Computed values

r2SCAN+SOC gives the (100) facet of hafnium nickel zinc nitride (Hf$_2$NiZnN) (P4/nmm, No. 129) (11.9 Å thick) a work function of 3.84 eV.
r²SCAN predicts that a neutral Sc vacancy (site 2 of 2) in Sc2GaAl2N5 (R3m) (40-atom cell) has a mean outward shift of the defect site's first shell of neighbours of 0.079 Å and a largest shift of a host atom of 0.088 Å.
r2SCAN+SOC predicts that a $\mathrm{V_{Ti}}$[0] center in Ti-Mo-Au compound Ti$_2$MoAu (Fm$\bar{3}$m, No. 225) (32-atom simulation cell) has a density of states within about 0.4 eV of the Fermi level of 0.730 states/eV per atom.
PBEsol predicts that the (11$\bar{2}$0) facet of zirconium aluminum nitride (Zr$_2$AlN) (R$\bar{3}$m, No. 166) (4.8 Å thick) has a density of states within about 0.2 eV of the Fermi level of 0.476 states/eV per atom.
PET-OMat-S+D3(BJ) (machine-learned potential) gives a $\mathrm{Ge_{As}}$ center in K$_2$Ca$_2$PAs (P4mm, No. 99) (1 out of 4) a substitution energy of 2.20 eV.
PET-MAD-S 1.6 (machine-learned potential) gives the (11$\bar{2}$0) facet of radium cadmium phosphide (RaCd$_2$P$_2$) (P$\bar{3}$m1, No. 164) (8.8 Å thick) a surface energy of 0.63 J/m².
SG4 gives the (100) facet of strontium magnesium zinc germanide (SrMgZnGe$_2$) (I$\bar{4}$m2, No. 119) (8.8 Å thick) a computed band gap of 0.00 eV.
r²SCAN predicts that a $\mathrm{V_{Cs}}$[0] center (6-fold site) in Cs$_3$GeF$_7$ (P4/mbm, No. 127) (44-atom simulation cell) has a mean outward shift of the defect site's first shell of neighbours of 0.225 Å and a largest shift of a host atom of 0.467 Å.
EV93 gives a $\mathrm{Bi_{Te}}$ center (6-fold site) in Te$_4$O$_9$ (R$\bar{3}$, No. 148) (1 out of 8) a net spin moment of the cell of 0.995 μB and a largest spin moment on one atom of 0.067 μB.
r2SCAN+rVV10 gives a (311)-oriented thorium disulphide surface (Fm$\bar{3}$m, No. 225) (11.9 Å thick) (remark: doubtful: it includes the strain energy of another functional's geometry) a surface energy of 1.17 J/m².
HSE06 predicts that a (010)-oriented CuAlSTe surface (Cc, No. 9) (11.9 Å thick) has an ionization energy of 5.88 eV.
PBEsol+D3 gives a $\mathrm{Ge_{P}}$ center in CsNaPH (P3m1, No. 156) (Ge doping level: 16.7%) a net spin moment of the cell of 1 μB and a largest spin moment on one atom of 0.141 μB.
LDA predicts that a $\mathrm{Au_{In}}$ center in Cu3Au-type Pt$_3$In (1 out of 8) (remark: doubtful: it includes the strain energy of another functional's geometry) has a substitution energy of 2.08 eV.
HSE06+D3 gives Bi2SSeTe (P21/m) a density of 7.174 g/cm³, a mean distance to the nearest neighbour of 2.825 Å, a lattice constant a of 7.207 Å, a lattice constant b of 4.168 Å, a lattice constant c of 10.47 Å and a β of the conventional cell of 104.9 °.
PBEsol+D3 gives a $\mathrm{Zn_{Al}}$ center in purple plague (gold dialuminide) (1 out of 16) a density of states within about 0.4 eV of the Fermi level of 0.300 states/eV per atom.
N12 gives a $\mathrm{Mg_{Ag}}$ center in Ca-Pd-Ag compound Ca$_3$Pd$_2$Ag (P4/mmm, No. 123) (1 out of 4) a density of states within about 0.4 eV of the Fermi level of 0.433 states/eV per atom.
HSE06 gives the (110) facet of lithium calcium iodide (Li$_2$CaI$_4$) (C2/m, No. 12) (13.0 Å thick) a surface energy of 0.16 J/m².
LDA gives the (100) facet of Ni-Au-Zn compound Ni$_2$AuZn (Pmmn, No. 59) (10.6 Å thick) a density of states within about 0.2 eV of the Fermi level of 1.044 states/eV per atom.
r2SCAN+D3(BJ)-ATM predicts that a $\mathrm{Mg_{Al}}$ center (site 1 of 2) in Ga$_3$Al$_2$N$_4$P (Cm, No. 8) (1 out of 6) has a substitution energy of 0.98 eV.
BEEF-vdW gives a $\mathrm{V_{Rh}}$[0] center (site 1 of 2) in Rh-Pt compound Rh$_2$Pt (Pnma, No. 62) (24-atom simulation cell) a density of states within about 0.4 eV of the Fermi level of 1.578 states/eV per atom.
PBEsol predicts that the (10$\bar{1}$0) facet of Ta-W-Mo compound Ta$_2$W$_9$Mo (P$\bar{3}$m1, No. 164) (11.6 Å thick) has a density of states within about 0.2 eV of the Fermi level of 0.607 states/eV per atom.
r2SCAN+rVV10 gives a $\mathrm{Pd_{Cu}}$ center (site 1 of 2) in enargite-type copper(I) tetrathiophosphate (1 out of 12) a net spin moment of the cell of 1 μB and a largest spin moment on one atom of 0.387 μB.
r2SCAN+rVV10 predicts that the (100) facet of cesium sodium antimonide (CsNaSb) (I4/mmm, No. 139) (5.5 Å thick) has a density of states within about 0.2 eV of the Fermi level of 0.483 states/eV per atom.
r²SCAN predicts that a $\mathrm{V_{P}}$[0] center in Ba$_5$SbP$_2$ (Fmmm, No. 69) (32-atom simulation cell) has a mean outward shift of the defect site's first shell of neighbours of 0.096 Å and a largest shift of a host atom of 0.153 Å.
r²SCAN predicts that NaMgLaTeO$_6$ (P2$_1$/m, No. 11) has a computed widest gap near the Fermi level of 3.643 eV and a computed gap between filled and empty levels of 3.643 eV.
r²SCAN gives Sr$_4$CdInSnSi (Cm, No. 8) a formation energy of -0.54 eV per atom.
BEEF-vdW gives a (11$\bar{2}$0)-oriented In$_4$P$_3$As surface (R3m, No. 160) (10.5 Å thick) an ionization energy of 5.36 eV.
TASK gives Pb substituting for V in YVO4 (C2/c) (1 in 4) a net spin moment of the cell of 1 μB and a largest spin moment on one atom of 0.184 μB.
r2SCAN+SOC predicts that Ge substituting for Sb in Ni6SiSb (P4/mmm) (1 in 4) has a density of states within about 0.4 eV of the Fermi level of 0.593 states/eV per atom.
GW (G0W0@r2SCAN) predicts that a (110)-oriented germanium ditelluride surface (I$\bar{4}$2d, No. 122) (8.3 Å thick) (remark: doubtful) has a computed smallest direct gap of 0.727 eV.
HSE06 gives a (11-20) film of ZrAuGa (about 9 Å thick) a work function of 4.55 eV.
HSE06 gives Cu substituting for Ag in AgAlS2 (R-3m) (14.3% Cu) a lattice constant a of 3.541 Å, a lattice constant c of 21.66 Å, a mean distance from the doped site to its 2 nearest neighbours of 2.204 Å and a change in volume per atom of -0.810 %.